First-principles data

Task: estimate the r²SCAN with HSE06 band edges result for an interstitial H atom (H_i) in ordered Sc0.125Ga0.875N [Cm, no. 8].
Answer: charge-state transition level (-1/+1) referenced to the VBM 2.96 eV and charge-state transition level (-1/+1) under the CBM 0.42 eV

Task: estimate the r²SCAN+rVV10 result for a (001)-oriented surface of La3Si3Cl2 [C2/m, no. 12] (Si termination above Cl).
Answer: average surface stress (f_xx + f_yy)/2 (positive in tension) 1.5 N/m

Q: What does r²SCAN with HSE06 band edges give for a native N interstitial (N_i) in boron nitride [F-43m, no. 216] (at the defect's most favorable μ limit)?
A: The formation energy in the +1 charge state with the Fermi level at the valence band maximum is 8.75 eV, the formation energy in the 0 charge state with the Fermi level at the valence band maximum is 9.90 eV and the formation energy in the -1 charge state with the Fermi level at the valence band maximum is 13.72 eV.

Task: estimate the HSE06 result for the (10-2) surface of SrSnSiO5 [C2/c] (ending in 2 O over SrSnSiO, from the bulk band edges).
Answer: electron affinity χ 2.62 eV

Task: estimate the r²SCAN with HSE06 band edges result for an O dopant on a N site (O_N) in Zn2Sn2As3N [C2, no. 5] (reservoirs: phases into which the host would decompose).
Answer: formation energy in the +1 charge state with the Fermi level at the valence band maximum 0.49 eV and formation energy in the 0 charge state with the Fermi level at the valence band maximum 0.76 eV

Q: What does r²SCAN with HSE06 band edges give for an As dopant on a Si site (As_Si) in lanthanum disilicate [C2/m, no. 12] (at the defect's most favorable μ limit)?
A: The formation energy ΔE_f with the Fermi level at the center of the bandgap is 1.07 eV.

Task: estimate the r²SCAN on a learned potential's paths result for interstitial La diffusion in La4C5 [Pbam, no. 55] (path: the easiest).
Answer: migration energy 1.06 eV

Q: What does r²SCAN with HSE06 band edges give for a N dopant on an O site (N_O) in silicon pyrophosphate [P6_3/m, no. 176] (Wyckoff 2c, x = 1/3, y = 2/3, z = 0.25)?
A: The number of unpaired spins in charge state +1 is 2, the number of unpaired spins in charge state 0 is 1 and the number of unpaired spins in charge state -1 is 0.00.

Task: estimate the r2SCAN result for the (010) surface of Ca4RhAg [C2/c] (ending in 2 Ca over Ag).
Answer: work function φ 2.82 eV

Task: estimate the r2SCAN result for a (211)-oriented surface of cubic quadruple perovskite SrMn7O12 (O termination above 2 Mn (out of SrMn3) and O).
Answer: work function φ 5.09 eV

Task: estimate the r²SCAN with HSE06 band edges result for a Mo dopant on an As site (Mo_As) in CaAs2O6 [P-31m, no. 162].
Answer: zero-phonon transition energy for hole capture by the q = 0 defect 3.07 eV, Franck-Condon shift d_FC for capture of a hole by a center of charge 0 0.91 eV, mean energy of the phonons coupled to hole capture by a centre of charge 0 81 meV, lower limit of the Huang-Rhys parameter for hole capture at q = 0 11.2, classical activation energy for non-radiative capture of a hole by the defect with charge 0 1.28 eV and free-to-bound emission peak (radiative hole capture, initial q = 0) 2.16 eV

Task: estimate the HSE06 result for a (01-2)-oriented surface of C16H20Cl2FeMnN6O2 [P-1, no. 2] (HN termination above half a plane of H, CH and C3H, from the bulk band edges).
Answer: ionization potential (IP) 6.60 eV

Task: estimate the r2SCAN result for a (110)-oriented surface of Ag5SiO4 [Pnnm, no. 58] (2 O (out of Ag2O2) termination above 2 Ag (out of Ag2O2) and Si, from the bulk band edges).
Answer: ionization potential (IP) 6.11 eV

Task: estimate the HSE06 result for a (111)-oriented surface of Ti6Ga2O [Fm-3m, no. 225] (O termination above Ti3Ga, from the bulk band edges).
Answer: ionization potential (IP) 4.70 eV

Task: estimate the HSE06 result for a pair made of an Al dopant on a La site and an Al dopant on a La site (Al_La–Al_La) in A-lanthanum oxide (remark: some electrons of Al_La–Al_La(-2) may be the host's own).
Answer: total magnetisation (charge state -2) 0 μ_B

Q: What does r2SCAN give for a (11-20)-oriented surface of BaRu2O6 [P-31m, no. 162] (2 O termination above O, from the bulk band edges)?
A: The ionization potential (IP) is 5.50 eV.

Q: What does r²SCAN+U give for a (10-11)-oriented surface of MgZnMnF6 [P-31c, no. 163] (F termination above F, Mn and Zn, from the bulk band edges)?
A: The ionization potential (IP) is 6.81 eV.

Q: What does r2SCAN give for SrBi6O4(PO4)4 [P-1]?
A: The ΔH_f is -2.10 eV atom⁻¹.

Task: estimate the DD-RSH-CAM result for N vacancy in C2H10N2O6P2Zn2 [P21/c].
Answer: charge-state transition level (-1/+1) referenced to the VBM 5.76 eV and charge-state transition level (-1/+1) under the CBM 4.09 eV

Q: What does r²SCAN+rVV10 with HSE06 band edges give for a Pr dopant on a Sr site (Pr_Sr) in SrMg2Sb2 [P-3m1, no. 164] (at the defect's most favorable μ limit)?
A: The formation energy in the +1 charge state with the Fermi level at the valence band maximum is -0.94 eV and the formation energy in the 0 charge state with the Fermi level at the valence band maximum is 0.37 eV.

Task: estimate the r²SCAN with HSE06 band edges result for a native S interstitial (S_i) in enargite-type copper thiophosphate (remark: further charges may be stable).
Answer: charge-state transition level (-1/0) referenced to the VBM 1.44 eV and charge-state transition level (-1/0) under the CBM 0.81 eV

Task: estimate the DD-RSH-CAM result for an interstitial Li atom (Li_i) in indium gallium zinc oxide [R3m, no. 160].
Answer: charge-state transition level (0/+1) referenced to the VBM 4.44 eV and charge-state transition level (0/+1) under the CBM 0.03 eV

Task: estimate the r²SCAN+rVV10 result for the (010) surface of CuSn2As3 [Cc] (ending in As over CuSnAs).
Answer: outward relaxation of surface As atoms relative to the slab center 0.05 Å

Q: What does HSE06 give for a (102)-oriented surface of ammonium tetrafluoroaluminate [P4_2/mbc, no. 135] (half a plane of F termination above HF2, half a plane of F and 3 H, from the bulk band edges)?
A: The ionization potential (IP) is 10.44 eV.